First-principles data

Q: What does DFT-r2SCAN give for Pd2SnAs (space group No. 14)?
A: The Pd 4d partial density of states at the Fermi level per eV per Pd atom is 0.25, the Sn 5s partial density of states at the Fermi level per eV per Sn atom is 0.095, the Sn 5p partial density of states at the Fermi level per eV per Sn atom is 0.34, the As 4s partial density of states at the Fermi level per eV per As atom is 0.075 and the As 4p partial density of states at the Fermi level per eV per As atom is 0.47.

Q: What does DFT-r2SCAN give for Pd5Zn2In (space group No. 55)?
A: The Pd 4d partial density of states at the Fermi level per eV per Pd atom is 0.18, the Zn 3d partial density of states at the Fermi level per eV per Zn atom is 0.009, the In 5s partial density of states at the Fermi level per eV per In atom is 0.046 and the In 5p partial density of states at the Fermi level per eV per In atom is 0.41.

Task: estimate the DFT-r2SCAN result for ScNi4Al3 (space group R-3m).
Answer: Sc 3d partial density of states at the Fermi level per eV per Sc atom 0.48, Ni 3d partial density of states at the Fermi level per eV per Ni atom 0.41 and Al 3p partial density of states at the Fermi level per eV per Al atom 0.25

Task: estimate the DFT-r2SCAN result for Ca2Pt3AgZn4 (space group No. 115).
Answer: Ca 3d partial density of states at the Fermi level per eV per Ca atom 0.30, Pt 5d partial density of states at the Fermi level per eV per Pt atom 0.17, Ag 4d partial density of states at the Fermi level per eV per Ag atom 0.048 and Zn 3d partial density of states at the Fermi level per eV per Zn atom 0.009

Q: What does DFT-r2SCAN give for Sr2Au4ZnAl3 (space group P-4m2)?
A: The Sr 4d partial density of states at the Fermi level per eV per Sr atom is 0.66, the Au 5d partial density of states at the Fermi level per eV per Au atom is 0.092, the Zn 3d partial density of states at the Fermi level per eV per Zn atom is 0.008 and the Al 3p partial density of states at the Fermi level per eV per Al atom is 0.65.

Task: estimate the DFT-r2SCAN result for HfV6Sn4 (space group No. 166).
Answer: Hf 5d partial density of states at the Fermi level per eV per Hf atom 0.29, V 3d partial density of states at the Fermi level per eV per V atom 0.66, Sn 5s partial density of states at the Fermi level per eV per Sn atom 0.005 and Sn 5p partial density of states at the Fermi level per eV per Sn atom 0.056

Q: What does DFT-r2SCAN give for MnNi3Pt12 (space group No. 123)?
A: The Mn 3d partial density of states at the Fermi level per eV per Mn atom is 0.25, the Ni 3d partial density of states at the Fermi level per eV per Ni atom is 1.91 and the Pt 5d partial density of states at the Fermi level per eV per Pt atom is 1.01.

Task: estimate the r2SCAN+rVV10 result for Y6Bi2SbTe3 (space group C2/m).
Answer: Te 5p partial density of states at the Fermi level per eV per Te atom 0.072

Q: What does DFT-r2SCAN give for Mg3ZnAl (space group No. 12)?
A: The Zn 3d partial density of states at the Fermi level per eV per Zn atom is 0.006 and the Al 3p partial density of states at the Fermi level per eV per Al atom is 0.42.

Q: What does DFT-r2SCAN give for PrNi2Ge2 (space group No. 139)?
A: The Pr 5d partial density of states at the Fermi level per eV per Pr atom is 0.76, the Ni 3d partial density of states at the Fermi level per eV per Ni atom is 0.86, the Ge 4s partial density of states at the Fermi level per eV per Ge atom is 0.042 and the Ge 4p partial density of states at the Fermi level per eV per Ge atom is 0.35.

Q: What does r2SCAN+U give for Ni3Mn(PO4)4 (space group No. 6)?
A: The Ni 3d partial density of states at the Fermi level per eV per Ni atom is 0.17, the Mn 3d partial density of states at the Fermi level per eV per Mn atom is 0.036, the P 3p partial density of states at the Fermi level per eV per P atom is 0.004 and the O 2p partial density of states at the Fermi level per eV per O atom is 0.092.

Task: estimate the DFT-r2SCAN result for MgHfIr2 (space group No. 225).
Answer: Hf 5d partial density of states at the Fermi level per eV per Hf atom 0.035 and Ir 5d partial density of states at the Fermi level per eV per Ir atom 0.049

Task: estimate the DFT-r2SCAN result for MgTiRhZn (space group P4mm).
Answer: Ti 3d partial density of states at the Fermi level per eV per Ti atom 1.36, Rh 4d partial density of states at the Fermi level per eV per Rh atom 0.26 and Zn 3d partial density of states at the Fermi level per eV per Zn atom 0.020

Task: estimate the DFT-r2SCAN result for Ti3Co2Pt (space group No. 123).
Answer: Ti 3d partial density of states at the Fermi level per eV per Ti atom 1.26, Co 3d partial density of states at the Fermi level per eV per Co atom 0.27 and Pt 5d partial density of states at the Fermi level per eV per Pt atom 0.33

Task: estimate the DFT-r2SCAN result for Rh12Ir3Pt (space group P4/mmm).
Answer: Rh 4d partial density of states at the Fermi level per eV per Rh atom 1.13, Ir 5d partial density of states at the Fermi level per eV per Ir atom 1.06 and Pt 5d partial density of states at the Fermi level per eV per Pt atom 0.84

Task: estimate the DFT-r2SCAN result for Hf4Rh3Cu (space group No. 139).
Answer: Hf 5d partial density of states at the Fermi level per eV per Hf atom 0.71, Rh 4d partial density of states at the Fermi level per eV per Rh atom 0.59 and Cu 3d partial density of states at the Fermi level per eV per Cu atom 0.079

Task: estimate the DFT-r2SCAN result for La2PtAuGe4 (space group No. 38).
Answer: La 5d partial density of states at the Fermi level per eV per La atom 0.42, La 4f partial density of states at the Fermi level per eV per La atom 0.10, Pt 5d partial density of states at the Fermi level per eV per Pt atom 0.22, Au 5d partial density of states at the Fermi level per eV per Au atom 0.10, Ge 4s partial density of states at the Fermi level per eV per Ge atom 0.049 and Ge 4p partial density of states at the Fermi level per eV per Ge atom 0.26

Q: What does DFT-r2SCAN give for RhPt3B2 (space group No. 6)?
A: The Rh 4d partial density of states at the Fermi level per eV per Rh atom is 0.50, the Pt 5d partial density of states at the Fermi level per eV per Pt atom is 0.25 and the B 2p partial density of states at the Fermi level per eV per B atom is 0.11.

Q: What does r2SCAN+rVV10 give for CaLa5Te6 (space group No. 12)?
A: The Ca 3d partial density of states at the Fermi level per eV per Ca atom is 0.23, the La 5d partial density of states at the Fermi level per eV per La atom is 0.90, the La 4f partial density of states at the Fermi level per eV per La atom is 0.20, the Te 5s partial density of states at the Fermi level per eV per Te atom is 0.003 and the Te 5p partial density of states at the Fermi level per eV per Te atom is 0.061.

Q: What does DFT-r2SCAN give for Sr4Au3Bi (space group No. 139)?
A: The Sr 4d partial density of states at the Fermi level per eV per Sr atom is 0.63, the Au 5d partial density of states at the Fermi level per eV per Au atom is 0.036, the Bi 6s partial density of states at the Fermi level per eV per Bi atom is 0.025 and the Bi 6p partial density of states at the Fermi level per eV per Bi atom is 0.28.

Task: estimate the DFT-r2SCAN result for Y5CoSe4 (space group No. 87).
Answer: Y 4d partial density of states at the Fermi level per eV per Y atom 0.18, Co 3d partial density of states at the Fermi level per eV per Co atom 0.097 and Se 4p partial density of states at the Fermi level per eV per Se atom 0.018

Q: What does DFT-r2SCAN give for SrNi2GeN (space group No. 63)?
A: The Sr 4d partial density of states at the Fermi level per eV per Sr atom is 0.20, the Ni 3d partial density of states at the Fermi level per eV per Ni atom is 0.62, the Ge 4s partial density of states at the Fermi level per eV per Ge atom is 0.041, the Ge 4p partial density of states at the Fermi level per eV per Ge atom is 0.34 and the N 2p partial density of states at the Fermi level per eV per N atom is 0.47.

Task: estimate the DFT-r2SCAN result for CoNi4Ir (space group P-1).
Answer: Co 3d partial density of states at the Fermi level per eV per Co atom 0.76, Ni 3d partial density of states at the Fermi level per eV per Ni atom 0.80 and Ir 5d partial density of states at the Fermi level per eV per Ir atom 0.50

Task: estimate the DFT-r2SCAN result for Na2Cu2TiSe4 (space group No. 12).
Answer: Cu 3d partial density of states at the Fermi level per eV per Cu atom 0.089, Ti 3d partial density of states at the Fermi level per eV per Ti atom 0.36 and Se 4p partial density of states at the Fermi level per eV per Se atom 0.10

Task: estimate the DFT-r2SCAN result for MgPdAu2 (space group No. 123).
Answer: Pd 4d partial density of states at the Fermi level per eV per Pd atom 0.082 and Au 5d partial density of states at the Fermi level per eV per Au atom 0.060

Task: estimate the DFT-r2SCAN result for YPd3Ga4 (space group No. 123).
Answer: Y 4d partial density of states at the Fermi level per eV per Y atom 0.76, Pd 4d partial density of states at the Fermi level per eV per Pd atom 0.23, Ga 4s partial density of states at the Fermi level per eV per Ga atom 0.071 and Ga 4p partial density of states at the Fermi level per eV per Ga atom 0.40

Task: estimate the DFT-r2SCAN result for La2Rh3Ir (space group No. 166).
Answer: La 5d partial density of states at the Fermi level per eV per La atom 0.20, La 4f partial density of states at the Fermi level per eV per La atom 0.032, Rh 4d partial density of states at the Fermi level per eV per Rh atom 0.40 and Ir 5d partial density of states at the Fermi level per eV per Ir atom 0.47

Task: estimate the DFT-r2SCAN result for NbV2Pd8 (space group C2/m).
Answer: Nb 4d partial density of states at the Fermi level per eV per Nb atom 0.89, V 3d partial density of states at the Fermi level per eV per V atom 1.68 and Pd 4d partial density of states at the Fermi level per eV per Pd atom 0.34

Task: estimate the DFT-r2SCAN result for Ca3ScHf2P6 (space group No. 12).
Answer: Ca 3d partial density of states at the Fermi level per eV per Ca atom 0.095, Sc 3d partial density of states at the Fermi level per eV per Sc atom 0.10, Hf 5d partial density of states at the Fermi level per eV per Hf atom 0.10 and P 3p partial density of states at the Fermi level per eV per P atom 0.32

Task: estimate the DFT-r2SCAN result for Ba3Pd7Ga2 (space group No. 166).
Answer: Ba 5d partial density of states at the Fermi level per eV per Ba atom 0.30, Pd 4d partial density of states at the Fermi level per eV per Pd atom 0.16, Ga 4s partial density of states at the Fermi level per eV per Ga atom 0.066 and Ga 4p partial density of states at the Fermi level per eV per Ga atom 0.47

Q: What does DFT-r2SCAN give for YIr2Si (space group I41/amd)?
A: The Y 4d partial density of states at the Fermi level per eV per Y atom is 0.30, the Ir 5d partial density of states at the Fermi level per eV per Ir atom is 0.30 and the Si 3p partial density of states at the Fermi level per eV per Si atom is 0.17.

Task: estimate the DFT-r2SCAN result for Ca2Ag3Ga4Al (space group No. 115).
Answer: Ca 3d partial density of states at the Fermi level per eV per Ca atom 0.37, Ag 4d partial density of states at the Fermi level per eV per Ag atom 0.081, Ga 4s partial density of states at the Fermi level per eV per Ga atom 0.049, Ga 4p partial density of states at the Fermi level per eV per Ga atom 0.57 and Al 3p partial density of states at the Fermi level per eV per Al atom 0.27